With optB88-vdW//rev-vdW-DF2, we obtain for the reaction Mo((CH3)3CN)2* → Mo(CH3C(CH2)(CH3)N)((CH3)3CN)* + H* on Mo(321) (remark: this method puts whole depositions too far uphill) a Δ_rE for separately adsorbed species of -0.96 eV.
With transition-state theory on optB88-vdW//r2SCAN+rVV10 (no better than guessing on published processes), we obtain for the initial uptake of MoO2Cl2 with no inhibitor on bare CoSi2(111), ending in a Si-Co-Si trilayer versus amorphous HfO2 with 6.7 OH per nm² (precursor at 10 Pa) (remark: r2SCAN+rVV10 missed its lab check on sticking probabilities; first steps on ideal surfaces, not a film's selectivity; one patch of a glass that a learned potential made; the limits are for a further step that takes 1 s or no time; this approach missed its lab check on selectivity; uptake on CoSi2(111) may be too high) a lower-bound estimate of the decadic logarithm of the uptake-rate ratio of CoSi2(111) to HfO2 at 550 °C of -4.4 and a log10 of the CoSi2(111)/HfO2 uptake rate ratio, upper limit, at 550 °C of 0.1.
Calculations on a periodic anatase TiO2/SiO2 (001) heterostructure (sublayers of 2 and 2 cation planes, respectively, stress-free P21/m structure) with DD-PBE0 on r2SCAN+rVV10 geometries (remark: not checked against measurements) yield a calculated E_g of 4.2 eV.
Calculations on an O atom (bonded to 2 In and 1 Zn; 3.58 Å from the defect) at an O vacancy holding two H (charge 0; as two H on metals; the missing O was bonded to 2 In and 1 Zn; nearest metals In at 2.0 Å, In at 2.1 Å, Zn at 2.2 Å, Ga at 2.9 Å and Zn at 3.3 Å) in amorphous InGaZnO4 generated with a cooling rate of 3 K/ps with r2SCAN meta-GGA (remark: not checked against measurements; a learned potential made the glass; with the core hole its sign may differ) yield an initial-state contribution to the O 1s binding energy shift from the average over O atoms in the defect-free film of -0.12 eV and an initial-state O 1s core-level binding energy shift relative to the same atom in the defect-free structure of 0.03 eV.
Calculations on a Br-for-Si substitution in FeSi-type RuSi with DD-RSH-CAM (remark: this charge state isn't settled) yield a nearest-neighbour Br–Ru distance, charge state -1 of 2.37 Å and an off-center displacement of Br (charge state -1) of 0.14 Å.
With RPBE//rev-vdW-DF2, we obtain for the reaction Mo(N(CH3)2)3(NH3)* → Mo(N(CH3)2)2(NH3)* + N(CH3)2* on Mo/N-terminated β-Mo2N(001) (remark: this method puts whole depositions too far uphill) a Δ_rE for separately adsorbed species of -1.09 eV.
Calculations on the ninth transition state in the aqueous cleavage of the Si-N bond of Si(NH2)3-NHSi(CH3)3 (a cluster model of SiCN) by H3PO4 (3 further explicit waters, etchant at 1 mol/L, associative path; at this point: Si-N breaks) with ωB97M-V/SMD//B3LYP-D4 yield a bond order (Wiberg) of the Si–N linkage to the departing fragment of 0.07, an intrinsic atomic orbital (IAO) charge on the Si center of 1.78 e and an IAO charge on the leaving N of -1.01 e.
Calculations on gaseous InCl2(OSiH3) (name: dichloro(siloxo)indium) with CCSD(T)//ωB97X-D3(BJ) (remark: not checked against measurements) yield an IP_vert of 11.27 eV, a vertical electron affinity EA_v of 1.07 eV, an adiabatic electron affinity (AEA) of 2.38 eV and a VDE (anion) of 3.52 eV.
With scalar-relativistic r2SCAN, we obtain for an isolated Cu⁰–Re⁰ atom pair (lowest-energy spin-unrestricted solution found) a net unpaired electron count at an internuclear distance of 1.5 Å of 4, a net unpaired electron count at an internuclear distance of 1.6 Å of 4, a net unpaired electron count at an internuclear distance of 1.8 Å of 6, a net unpaired electron count at an internuclear distance of 2 Å of 6 and a net unpaired electron count at an internuclear distance of 2.2 Å of 6.
With r2SCAN on r2SCAN+rVV10 geometries, we obtain for a surface Cu atom (bonded to 9 Cu, and to F of the adsorbate; 0.1 Å above the adsorbate-free surface's top heavy atom; one of 3 alike) beside intact adsorbed GeF4 on Cu(111) (clean surface) (1.14 nm⁻² coverage) (remark: at best metastable, as a reacted form is lower) a Bader effective charge of copper in the ground state of 0.22 e and a final-state partial charge on Cu from Bader analysis, including the charge of the core hole of 0.72 e.
With r2SCAN-D4/SMD//B3LYP-D4, we obtain for water attack facilitated by NH3(aq) on the SiN_x model cluster Si(NHSiH3)3-NH2 with rupture of the Si–N bond (explicit solvation by 3 further H2O, 1 mol dm⁻³ etchant, by an associative mechanism) (remark: this method missed its lab check; in ωB97M-V/SMD it lies below a neighboring minimum, so is no barrier from that side) a free energy at 25 °C of the third activated complex (cleavage of the Si-N bond) with the separated reactants taken as zero of 3.7 kJ/mol.
With r2SCAN with semicore states, we obtain for an In atom (bonded to 6 O at 2.13 to 2.29 Å) in amorphous In-Ga-Zn oxide (In:Ga:Zn = 10:1:1) (defect-free, quenched sample 1) (remark: such values missed their lab check, which had only other elements; a learned potential made the glass) a C_Q(¹¹⁵In) of -237 MHz.
Calculations on the band of the O-H stretch of hydrogen-bonded OH bonded to two Hf (2 modes per cell) at the reacting site before the step O-H* + WF6 → O-WF5* + HF on hydroxylated monoclinic HfO2(-111) slab carrying 2.3 bridging and 2.3 terminal OH groups per square nanometer (1.3 nm² surface cell) with DFT (PBEsol) (remark: not checked against measurements; rough, from few k-points) yield an in-plane IR intensity per cell (x + y) of 5000 km/mol.
Calculations on the reaction B-O + HF → B-F + H-O of one molecule with one B-O bond in borosilicate glass with a 4:15 molar ratio of boron to silicon (model composition Si30B8O72) (for cleavage of an individual 1.37 Å B–O bond chosen for a low-lying transition state, target B bearing 3 O, departing O shared by 1 B and 1 Si, bridging angle 125°) with r2SCAN on r2SCAN+rVV10 geometries (remark: not checked against measurements; the glass is a bond-switching model) yield a relative energy ΔE of the reactant complex (free gas + empty glass = 0) of -0.35 eV.
With ωB97M-V/SMD//B3LYP-D4, we obtain for the fourth transition state in the aqueous oxidation of the Ge-Si bond of Ge(OSiH3)3-SiH3 (a cluster model of SiGe under its native oxide) by HO2⁻ (3 further explicit waters, etchant at 1 mol/L, multistep oxidation; at this point: Ge-O forms and O-O breaks) an intrinsic atomic orbital (IAO) charge on the Ge center of 0.91 e, an IAO charge on the leaving Si of 1.02 e and a Wiberg bond index of the forming Ge–O bond of 0.27.
With DFT (PBEsol), we obtain for layered hexagonal (held flat) Ga0.75Sc0.25N with compensating vacancies on 2.08% of the cation sites and compensating vacancies on 2.08% of the N sites (fully relaxed Ga35Sc12N47 supercell, one special quasi-random structure) (remark: not checked against measurements) an energy referenced to the wurtzite polymorph of 227.6 meV per formula unit.
Calculations on an isolated Al adatom at the B-type step (triangular microfacet) on Co(0001) with r2SCAN+rVV10 (remark: this method missed its lab check on barriers) yield an upper-terrace diffusion barrier (hopping) of 0.133 eV, a migration barrier along the step bottom, by hopping of 0.183 eV, an E_a for step descent by hopping (initial state at the upper step edge) of 0.593 eV, an Ehrlich–Schwoebel barrier for hopping (step-descent saddle energy minus terrace saddle energy) of 0.565 eV, a step-edge exchange barrier for downward transport, referenced to the adatom at the upper edge of 0.114 eV and a step-edge (Ehrlich–Schwoebel) barrier for interlayer exchange, descent saddle minus terrace saddle of 0.086 eV.
Calculations on the band of the bend of OH bonded to Si (mixed with the motion of the slab's own bonds; the lower in wavenumber of 2 such; one mode per cell) at the reacting site before the step O-H* + O-MoCl4* → (O)2MoCl3* + HCl (earlier: MoCl5 binds at O-H and loses Cl as HCl) on SiO2 (amorphous, surface OH: 4.1 nm⁻²) (1.5 nm² surface cell) with rev-vdW-DF2 (remark: not checked against measurements; one small patch, and a learned potential made the glass; less sure, as it couples to atoms that were held) yield an infrared intensity per cell for polarization perpendicular to the surface of 28 km/mol.
With transition-state theory on optB88-vdW//r2SCAN+rVV10, we obtain for H2 adsorbed on amorphous Si3N4 with 4.3 NH2 and 4.3 NH per nm², carrying the product of N-H* + Mo(NMe2)4 → N-Mo(NMe2)3* + HNMe2 (lateral cell area 1.16 nm², under 10 Pa of gas) (remark: not checked against measurements; one patch of a glass that a learned potential made; the reference surface relaxed to a lower form; the slab has a lower form) a log10 θ_mol,eq (fractional, non-reactive) at 250 °C of -11.3.
With harmonic transition-state theory on RPBE//rev-vdW-DF2, we obtain for the loss of one H atom from adsorbed CH2CCH to the Rh(211) surface, leaving CHCCH* and H* a log10 k_f(200 °C) in s⁻¹ of 8.3, a log10 k_f(300 °C) in s⁻¹ of 9.2, a log10 k_f(400 °C) in s⁻¹ of 9.8 and a log10 of the site-normalized backward rate constant in s⁻¹ at unit coverages, 300 °C of 6.8.
Calculations on an O atom (of a hydroxyl; neighbours Zn at 2.02 Å (which has 5 O), Zn at 2.03 Å (4 O), In at 2.45 Å (6 O); H at 0.973 Å; 0.97 Å from the defect) at interstitial H (charge +1; as a hydroxyl; nearest metals Zn at 2.4 Å, In at 2.5 Å, Zn at 2.5 Å, In at 2.6 Å and In at 2.6 Å) in amorphous indium gallium zinc oxide with an atomic ratio of In:Ga:Zn = 4:2:3 with HSE06 ΔSCF on r2SCAN geometries (remark: a learned potential made the glass; without the cell's charged background, about 0.2 eV higher per unit of positive charge) yield an O 1s chemical shift in binding energy, referenced to the average of all O sites in the defect-free film of 1.54 eV.
Calculations on the gas-phase reaction [Al(OH)3]2 → 2 Al(OH)3 with ωB97M-V//PBE0-D3(BJ) (remark: not checked against measurements) yield an enthalpy of dissociation at 298 K of 239.9 kJ/mol, a reaction Gibbs free energy at 298 K and 1 bar of 191 kJ/mol, a reaction Gibbs free energy at 500 K and 1 bar of 157 kJ/mol and a reaction Gibbs free energy at 700 K and 1 bar of 123 kJ/mol.
With ωB97X-D3(BJ), we obtain for gaseous SnH3F (name: fluorotrihydridotin) a Hirshfeld charge on Sn of 0.54 e, a Hirshfeld atomic charge of each H of -0.07 e and a Hirshfeld charge on F of -0.32 e.
Calculations on the reaction Ni(CH3)* + Cl* + CH4(g) → Ni(CH3)2* + HCl(g) at the added Ni atom (originally bonded to 4 Cl) on NiCl2(10-14) with an extra NiCl2 formula unit (1.44 nm² supercell) with RPBE//r2SCAN+rVV10 (remark: not checked against measurements; another spin state is close in energy) yield a reaction energy of the ligand uptake step of 1.21 eV.
With ωB97M-V//r2SCAN+rVV10, we obtain for NO adsorbed on fluorinated monoclinic ZrO2(-111), with 18.0 F per nm² (coverage 0.75 per nm², intact) (remark: not checked against measurements; the surface is metastable, as it has a lower form) an electronic adsorption energy ΔE_ads, exothermic negative of -0.39 eV.
Calculations on the elementary step NiCl* → Ni* + Cl* on the (110) surface of NiAl with mixed Al/Ni termination with rev-vdW-DF2 (remark: this method puts whole depositions too far uphill) yield a Δ_rE for separately adsorbed species of 0.40 eV.
Calculations on the gas-phase dissociative ionization e⁻ + ZrCp2Me2 → ZrCpMe2⁺ + Cp + 2 e⁻ with B2GP-PLYP-D3(BJ)//ωB97X-D3(BJ) (remark: not checked against measurements) yield a thermochemical threshold at 0 K of 10.44 eV.
Calculations on slip by 1/3[2-1-10] on (01-10) in TaSi2 (space group P6222) (between atomic planes 0.66 Å apart) with r2SCAN meta-GGA (remark: not checked against measurements) yield an unstable SFE with out-of-plane relaxation only of 2927 mJ/m², a u_max/u_slip on the γ-line, with relaxation only perpendicular to the slip plane of 0.28 and a theoretical shear strength from the maximum slope of the γ-surface slip path, with relaxation only perpendicular to the slip plane of 38.88 GPa.
Calculations on the Σ5 (210)[001] symmetric tilt grain boundary in fluorite CoSi2 with DFT (PBEsol) (remark: not checked against measurements; may include another fault beside the boundary; a lower structure may exist) yield a GB energy of 0.839 J m-2.
Calculations on a Zn atom (bonded to 4 O; 2.56 Å from the defect) at interstitial H (charge -1; as a hydroxyl; nearest metals Zn at 2.5 Å, Zn at 2.6 Å, In at 2.7 Å, Ga at 3.0 Å and Zn at 3.0 Å) in amorphous indium gallium zinc oxide with an atomic ratio of In:Ga:Zn = 1:3:6 with r2SCAN meta-GGA (remark: such values missed their lab check; a learned potential made the glass; it may ionize in a larger cell; metals trap two of the electrons, and in HSE06 such forms are almost never as stable as charge +1; includes a lasting rearrangement of the glass; the sign means little, as η is near 1) yield a ⁶⁷Zn quadrupole coupling constant (C_Q) of 25.9 MHz and a η_Q of 0.97.
With r2SCAN + SOC, we obtain for Y2Au2Sn (space group P42/mnm, No. 136) (DFT-r2SCAN optimised crystal structure) a resistivity–mean free path product for transport along a, constant-λ approximation of 44.2 ×10⁻¹⁶ Ω m², a resistivity–mean free path product for transport along c, constant-λ approximation of 18.4 ×10⁻¹⁶ Ω m² and a ρ·λ (constant-MFP model, with ρ taken as 3/Tr σ) of 30.2 ×10⁻¹⁶ Ω m².
Calculations on an isolated Ca⁰–I⁰ atom pair (ΔE = E_pair − ΣE_atom, lowest electronic state identified) with scalar-relativistic ωB97M-V (remark: not checked against measurements) yield an interatomic potential energy U(r) at r = 1.2 Å of 90.16 eV, an interatomic potential energy U(r) at r = 1.3 Å of 62.91 eV, an interatomic potential energy U(r) at r = 1.4 Å of 44.64 eV, an interatomic potential energy U(r) at r = 1.5 Å of 31.50 eV, an interatomic potential energy U(r) at r = 1.6 Å of 22.08 eV and an interatomic potential energy U(r) at r = 1.8 Å of 10.00 eV.